First-principles data

[harmonic transition-state theory on r2SCAN+rVV10//rev-vdW-DF2] reaction HfHCpCl2* → HfCpCl2* + H* on Hf/N-terminated HfN(100) (remark: the same calculation in rev-vdW-DF2 missed its lab check on barriers): 200 °C forward rate constant, log10(k/s⁻¹) = 2.8, 300 °C forward rate constant, log10(k/s⁻¹) = 4.7, 400 °C forward rate constant, log10(k/s⁻¹) = 6.0, log10 of the site-normalized backward rate constant in s⁻¹ at unit coverages, 300 °C = 9.6
[harmonic transition-state theory on r2SCAN+rVV10//rev-vdW-DF2] reaction Co(acac)2* → Co(CH3C(O)CHC(CH2)O)(acac)* + H* on Al/Co-terminated CoAl(110), acac: acetylacetonate (remark: the same calculation in rev-vdW-DF2 missed its lab check on barriers; the energy of spin polarization is rev-vdW-DF2's; the program warned about an electronic state; may be bound too weakly, as this method favours another spin; the slab's lower magnetic state isn't used): 200 °C forward rate constant, log10(k/s⁻¹) = 8.7, 300 °C forward rate constant, log10(k/s⁻¹) = 9.4, 400 °C forward rate constant, log10(k/s⁻¹) = 10.0
[harmonic transition-state theory on rev-vdW-DF2] the reaction HCHO* → CH2* + O* on Ru(0001) precovered with 11.8 F per nm², 1.02 nm² cell (remark: this method missed its lab check on clean surfaces' barriers; the barrier may be far too high, as the path may not begin at the reactant's lowest pose): 200 °C forward rate constant, log10(k/s⁻¹) = -9.8, 300 °C forward rate constant, log10(k/s⁻¹) = -6.0, 400 °C forward rate constant, log10(k/s⁻¹) = -3.3, log10 of the site-normalized backward rate constant in s⁻¹ at unit coverages, 300 °C = -0.2, log10 of the reactive sticking coefficient at 300 °C, neglecting site blocking by the layer = -12.8
[harmonic transition-state theory on r2SCAN+rVV10//rev-vdW-DF2] RhCl₃(ads) → RhCl₂(ads) + Cl(ads) on Si-terminated RhSi(011), MnP structure with axes b < a < c, at an I precoverage of 8.2 nm⁻², 1.58 nm² of surface per periodic cell (remark: the same calculation in rev-vdW-DF2 missed its lab check on clean surfaces' barriers; the layer rearranges into a higher form than its reference, and a lower one may exist; the saddle has no imaginary mode on a rigid slab; may be too fast, as any rise to the separated fragments isn't counted): 200 °C forward rate constant, log10(k/s⁻¹) = 5.3, 300 °C forward rate constant, log10(k/s⁻¹) = 6.6, 400 °C forward rate constant, log10(k/s⁻¹) = 7.6
[harmonic transition-state theory on r2SCAN+rVV10//rev-vdW-DF2] reaction CH₃NC* → CH₂NC* + H* on Ni-terminated δ-Ni₂Si(100) (axes b < a < c) precovered with 15.3 Si per nm², 1.05 nm² of surface per periodic cell (remark: the same calculation in rev-vdW-DF2 missed its lab check on clean surfaces' barriers; the barrier may be too high, as the path starts above the reactants' lowest state; the surface itself rearranges): 200 °C forward rate constant, log10(k/s⁻¹) = 0.3, 300 °C forward rate constant, log10(k/s⁻¹) = 2.5, 400 °C forward rate constant, log10(k/s⁻¹) = 4.1, log10 of the site-normalized backward rate constant in s⁻¹ at unit coverages, 300 °C = 3.0
[harmonic transition-state theory on optB88-vdW//rev-vdW-DF2] reaction MoO(Cp)* → Mo(Cp)* + O* on Mo(321) (remark: the same calculation in rev-vdW-DF2 missed its lab check on barriers; an adsorbate's ring lies on the surface, and has nearly left its metal): 200 °C forward rate constant, log10(k/s⁻¹) = 7.9, 300 °C forward rate constant, log10(k/s⁻¹) = 8.8, 400 °C forward rate constant, log10(k/s⁻¹) = 9.4
[harmonic transition-state theory on r2SCAN+rVV10//rev-vdW-DF2] fragmentation of adsorbed TiCl₄ into adsorbed TiCl₃ and one chlorine adatom on the Si-terminated (111) face of C54 TiSi₂ precovered with hydrogen at an areal density of 17.6 atoms/nm², 1.36 nm² of surface per periodic cell (remark: the same calculation in rev-vdW-DF2 missed its lab check on clean surfaces' barriers; the surface itself rearranges; the layer has a lower arrangement that the search missed; the barrier may be too high, as the path starts above the reactants' lowest state; the search may have missed a lower arrangement of the layer; may include a further rebuilding of the surface; may be too fast, as any rise to the separated fragments isn't counted): 200 °C forward rate constant, log10(k/s⁻¹) = 4.5, 300 °C forward rate constant, log10(k/s⁻¹) = 5.9, 400 °C forward rate constant, log10(k/s⁻¹) = 6.8
[harmonic transition-state theory on r2SCAN+rVV10//rev-vdW-DF2] dissociation step *HCOOH → *HCO + *OH on F/Ir(211) with 12.8 F atoms per nm² already on the surface, 1.09 nm² of surface per periodic cell (remark: the same calculation in rev-vdW-DF2 missed its lab check on clean surfaces' barriers; the barrier may be too high, as the path starts above the reactants' lowest state; the layer rearranges into a higher form than its reference, and a lower one may exist): 200 °C forward rate constant, log10(k/s⁻¹) = -3.5, 300 °C forward rate constant, log10(k/s⁻¹) = -0.8, 400 °C forward rate constant, log10(k/s⁻¹) = 1.1, log10 of the reactive sticking coefficient at 300 °C, neglecting site blocking by the layer = -6.6
[harmonic transition-state theory on r2SCAN+rVV10//rev-vdW-DF2] dissociation of SiH₂N(C(CH₃)(NCH₃))(CH₃)* into Me-amd* and SiH₂* on Co/Si-terminated CoSi₂(110), Me-amd: N,N'-dimethylacetamidinate (remark: the same calculation in rev-vdW-DF2 missed its lab check on barriers): 200 °C forward rate constant, log10(k/s⁻¹) = 7.7, 300 °C forward rate constant, log10(k/s⁻¹) = 8.7, 400 °C forward rate constant, log10(k/s⁻¹) = 9.4, log10 of the site-normalized backward rate constant in s⁻¹ at unit coverages, 300 °C = 5.7
[harmonic transition-state theory on r2SCAN+rVV10//rev-vdW-DF2] reaction Co(iPr-amd)2* → Co(CH3CH(CH2)NC(CH3)NCH(CH3)CH3)(iPr-amd)* + H* on Co/Si-terminated CoSi(100) precovered with 2.6 CH3 per nm², 1.56 nm² cell, iPr-amd: N,N'-diisopropylacetamidinate (remark: the same calculation in rev-vdW-DF2 missed its lab check on clean surfaces' barriers; a bond is so stretched that an adsorbate may be little more than its pieces; the energy of spin polarization is rev-vdW-DF2's; the slab's lower magnetic state isn't used; may be too fast, as any rise to the separated fragments isn't counted; may be bound too weakly, as this method favours another spin): 200 °C forward rate constant, log10(k/s⁻¹) = 4.3, 300 °C forward rate constant, log10(k/s⁻¹) = 5.9, 400 °C forward rate constant, log10(k/s⁻¹) = 7.0
[harmonic transition-state theory on optB88-vdW//rev-vdW-DF2] the reaction cyclo[CH2CH2CH2CHCHCH]* → chd* + H* on Pt(111), chd: 1,3-cyclohexadiene (remark: the same calculation in rev-vdW-DF2 missed its lab check on barriers): 200 °C forward rate constant, log10(k/s⁻¹) = 4.5, 300 °C forward rate constant, log10(k/s⁻¹) = 6.1, 400 °C forward rate constant, log10(k/s⁻¹) = 7.2, log10 of the site-normalized backward rate constant in s⁻¹ at unit coverages, 300 °C = 4.6
[harmonic transition-state theory on r2SCAN+rVV10//rev-vdW-DF2] loss of one O atom from adsorbed CO₂ to the Al/Ru-terminated RuAl(110) surface, leaving CO* and O* (remark: the same calculation in rev-vdW-DF2 missed its lab check on barriers; the slab's lower magnetic state isn't used): 200 °C forward rate constant, log10(k/s⁻¹) = 11.6, 300 °C forward rate constant, log10(k/s⁻¹) = 11.9, 400 °C forward rate constant, log10(k/s⁻¹) = 12.0, log10 of the site-normalized backward rate constant in s⁻¹ at unit coverages, 300 °C = -3.7, log10 of the fraction of gas-phase collisions with the surface that lead to reaction at 300 °C = 0.0
[harmonic transition-state theory on r2SCAN+rVV10//rev-vdW-DF2] ZrF₄* + AlH₂* → AlH₂F* + ZrF₃* over Al-terminated ZrAl₃(110) in the D0_23 structure (remark: the same calculation in rev-vdW-DF2 missed its lab check on barriers): log10 of the forward rate constant in s⁻¹ at 200 °C, per site at unit coverages = 4.3, log10 of the forward rate constant in s⁻¹ at 300 °C, per site at unit coverages = 5.9, log10 of the forward rate constant in s⁻¹ at 400 °C, per site at unit coverages = 7.0, log10 of the site-normalized backward rate constant in s⁻¹ at unit coverages, 300 °C = 9.9
[harmonic transition-state theory on optB88-vdW//rev-vdW-DF2] elementary step TaI₅* → TaI₄* + I* on Al₃Ta(110) (Al termination) with C₂H₅ pre-adsorbed at 5.0 per nm², 1.4 nm² of surface per periodic cell (remark: the same calculation in rev-vdW-DF2 missed its lab check on clean surfaces' barriers; the layer rearranges into a higher form than its reference, and a lower one may exist; may be too fast, as any rise to the separated fragments isn't counted): 200 °C forward rate constant, log10(k/s⁻¹) = 8.4, 300 °C forward rate constant, log10(k/s⁻¹) = 9.2, 400 °C forward rate constant, log10(k/s⁻¹) = 9.7
[harmonic transition-state theory on optB88-vdW//rev-vdW-DF2] SiH₃Cl* dissociating into SiH₃* and Cl* on Ru/Si-terminated RuSi (CsCl type) (110) precovered with 3.1 PF₃ per square nanometre, 0.97 nm² of surface per periodic cell (remark: the same calculation in rev-vdW-DF2 missed its lab check on clean surfaces' barriers; it may split as it lands; the barrier may be too high, as the path starts above the reactants' lowest state): 200 °C forward rate constant, log10(k/s⁻¹) = 5.3, 300 °C forward rate constant, log10(k/s⁻¹) = 6.6, 400 °C forward rate constant, log10(k/s⁻¹) = 7.5
[harmonic transition-state theory on optB88-vdW//rev-vdW-DF2] loss of one H atom from adsorbed CHCHCHCHCCH to the N/Ti-terminated TiN(100) surface, leaving CHCCHCHCHC* and H* (remark: the same calculation in rev-vdW-DF2 missed its lab check on barriers): 200 °C forward rate constant, log10(k/s⁻¹) = 1.0, 300 °C forward rate constant, log10(k/s⁻¹) = 3.1, 400 °C forward rate constant, log10(k/s⁻¹) = 4.5, log10 of the site-normalized backward rate constant in s⁻¹ at unit coverages, 300 °C = 10.1
[harmonic transition-state theory on r2SCAN+rVV10//rev-vdW-DF2] cyclo[C(CH₃)(SiCl)CHCHCHCH](ad) → CH3C5H4(ad) + SiCl(ad) on PtSi(011) (Si-terminated, axes b < a < c) (remark: the same calculation in rev-vdW-DF2 missed its lab check on barriers; the surface itself rearranges): 200 °C forward rate constant, log10(k/s⁻¹) = 6.9, 300 °C forward rate constant, log10(k/s⁻¹) = 8.1, 400 °C forward rate constant, log10(k/s⁻¹) = 8.9
[harmonic transition-state theory on rev-vdW-DF2] SiBrI* → SiBr* + I* on the Si-terminated Mo₅Si₃(110) surface (remark: this method missed its lab check on barriers): 200 °C forward rate constant, log10(k/s⁻¹) = 9.4, 300 °C forward rate constant, log10(k/s⁻¹) = 9.9, 400 °C forward rate constant, log10(k/s⁻¹) = 10.3, log10 of the site-normalized backward rate constant in s⁻¹ at unit coverages, 300 °C = 4.4
[harmonic transition-state theory on optB88-vdW//rev-vdW-DF2] surface step MoO₂Br₂* + Si* → MoO₂Br* + SiBr* on the Si-terminated Mo₃Si(110) surface carrying 8.9 preadsorbed Si per nm², 1.35 nm² of surface per periodic cell (remark: the same calculation in rev-vdW-DF2 missed its lab check on clean surfaces' barriers; the surface itself rearranges; only an estimate, as no saddle converged; may be too fast, as any rise to the separated fragments isn't counted): log10 of the forward rate constant in s⁻¹ at 200 °C, per site at unit coverages = 11.2, log10 of the forward rate constant in s⁻¹ at 300 °C, per site at unit coverages = 11.5, log10 of the forward rate constant in s⁻¹ at 400 °C, per site at unit coverages = 11.6
[harmonic transition-state theory on rev-vdW-DF2] reaction Ni(iPr-dad)2* → Ni(iPr-dad)* + iPr-dad* on Ni/Si-terminated NiSi(111) precovered with 7.8 Ni per nm², 1.54 nm² cell, iPr-dad: 1,4-diisopropyl-1,4-diazabutadiene (remark: this method missed its lab check on clean surfaces' barriers; DFT didn't follow the whole path; may be too fast, as any rise to the separated fragments isn't counted): 200 °C forward rate constant, log10(k/s⁻¹) = 2.0, 300 °C forward rate constant, log10(k/s⁻¹) = 4.1, 400 °C forward rate constant, log10(k/s⁻¹) = 5.5, log10 of the fraction of gas-phase collisions with the surface that lead to reaction at 300 °C = 0.0
[harmonic transition-state theory on r2SCAN+rVV10//rev-vdW-DF2] reaction Rh(CH2CHCHCH2)(Cp)* → Rh(CH2CHCHCH2)* + (Cp)* on Rh(211) precovered with 7.9 NH per nm², 1.78 nm² of surface per periodic cell (remark: the same calculation in rev-vdW-DF2 missed its lab check on clean surfaces' barriers; the slab's lower magnetic state isn't used; may be too fast, as any rise to the separated fragments isn't counted): 200 °C forward rate constant, log10(k/s⁻¹) = 12.3, 300 °C forward rate constant, log10(k/s⁻¹) = 12.2, 400 °C forward rate constant, log10(k/s⁻¹) = 12.2, log10 of the reactive sticking coefficient at 300 °C, neglecting site blocking by the layer = 0.0
[harmonic transition-state theory on r2SCAN+rVV10//rev-vdW-DF2] the reaction IrCl3* + Si* → IrCl2* + SiCl* on Si-terminated IrSi(011) (axes b < a < c) precovered with 7.6 Si per nm², 1.57 nm² cell (remark: the same calculation in rev-vdW-DF2 missed its lab check on clean surfaces' barriers; an adsorbed state may be short-lived; it may split as it lands; the surface itself rearranges; may be too fast, as any rise to the separated fragments isn't counted): log10 of the forward rate constant in s⁻¹ at 200 °C, per site at unit coverages = 2.3, log10 of the forward rate constant in s⁻¹ at 300 °C, per site at unit coverages = 4.2, log10 of the forward rate constant in s⁻¹ at 400 °C, per site at unit coverages = 5.5
[harmonic transition-state theory on RPBE//rev-vdW-DF2] decomposition step of surface-bound cyclic CH(SiI₂)CHCHCHCH to cyclic CH(SiI)CHCHCHCH plus adsorbed I on Si/Ti-terminated Ti₅Si₃(0001) (remark: the surface itself rearranges; the program warned about an electronic state): 200 °C forward rate constant, log10(k/s⁻¹) = 6.9, 300 °C forward rate constant, log10(k/s⁻¹) = 7.9, 400 °C forward rate constant, log10(k/s⁻¹) = 8.7
[harmonic transition-state theory on optB88-vdW//rev-vdW-DF2] reaction Ni(tmeda)Cl2* + H* → Ni(tmeda)Cl* + HCl* on Al/Ni-terminated NiAl(110) precovered with 11.0 H per nm², 1.64 nm² cell, tmeda: tetramethylethylenediamine (remark: the same calculation in rev-vdW-DF2 missed its lab check on clean surfaces' barriers; may be too fast, as any rise to the separated fragments isn't counted): log10 of the forward rate constant in s⁻¹ at 200 °C, per site at unit coverages = -0.5, log10 of the forward rate constant in s⁻¹ at 300 °C, per site at unit coverages = 1.9, log10 of the forward rate constant in s⁻¹ at 400 °C, per site at unit coverages = 3.6